First-principles data

- AuCoF₆, v_Au× in a sheet, 32-atom cell, from the pure elements: r2SCAN meta-GGA (remark: doubtful) formation energy E_f 3.76 eV
- InGa₂As₃ [Pmm2], Ga_In×, 24-atom cell, from the pure elements: MACE-MPA-0 (machine-learned potential) formation energy E_f -0.22 eV
- VF3 [Pm-3m], neutral H interstitial, 32-atom cell, F-rich: r²SCAN+rVV10 formation energy E_f 2.25 eV
- Ru3IrCu2Al6 [P4mm], neutral Ru-on-Al antisite (site 4 of 6), 48-atom cell, from the pure elements: MACE-MPA-0 (machine-learned potential) formation energy E_f 1.68 eV
- Sc₂AuGa₃ [P3m1], Sc_Au×, 36-atom cell, from the pure elements: HSE06 hybrid DFT (remark: doubtful: it includes the strain energy of another functional's geometry) formation energy E_f 2.60 eV
- Ti₂WNi [Fm3̄m], Ti_Ni×, 32-atom cell, from the pure elements: PET-OMat-S (machine-learned potential) formation energy E_f 0.69 eV
- CsVP₂S₇ [C2], S_P×, 33-atom cell, from the pure elements: r2SCAN meta-GGA formation energy E_f 2.89 eV
- Ti3CuAl8 [Imm2], neutral Ti vacancy (site 2 of 3), 24-atom cell, from the pure elements: GGA-PBEsol formation energy E_f 2.07 eV
- Y8SiAs4S3 [R-3m], neutral S-on-As antisite (site 1 of 2), 32-atom cell, from the pure elements: r2SCAN meta-GGA formation energy E_f -0.92 eV
- In₅Ga₂As₇ [R3m], v_As× (site 3 of 7), 42-atom cell, from the pure elements: r2SCAN meta-GGA (remark: doubtful) formation energy E_f 2.63 eV
- Zr₂Pd₃Te₁₀ [P1̄], v_Te× (site 1 of 5), 30-atom cell, from the pure elements: r²SCAN+D3(BJ) (remark: doubtful: it includes the strain energy of another functional's geometry) formation energy E_f 1.34 eV
- ScHfPt₄In₂ [P6̄m2], v_Sc×, 32-atom cell, from the pure elements: r2SCAN meta-GGA formation energy E_f 4.41 eV
- SnGe₄Si [P1], v_Sn× (next to 4 Ge), 24-atom cell, from the pure elements: SCAN (remark: doubtful: it includes the strain energy of another functional's geometry) formation energy E_f 2.47 eV
- HfIrCoAl [F4̄3m], Co_Hf×, 32-atom cell, from the pure elements: r2SCAN meta-GGA formation energy E_f 2.35 eV
- PdAu₇Ag₄ [P1̄], v_Ag× (next to 3 Ag and 9 Au), 24-atom cell, from the pure elements: PET-MAD-S 1.6 (machine-learned potential) formation energy E_f 0.71 eV
- Ba₂ZnGa₄Ge₃ [P4̄m2], v_Ba×, 30-atom cell, from the pure elements: SOGGA (remark: doubtful: it includes the strain energy of another functional's geometry) formation energy E_f 3.37 eV